Calculated properties

At the hybrid DFT (HSE06) level, Rb4IrO4 [C2/m] shows an atomic volume of 21.9 Å³ per atom. At the r2SCAN+SOC level, Cl2 Cs2 F2 Pb1 [I4/mmm] shows a directionally averaged hole effective mass (harmonic mean) of 0.685 m_0.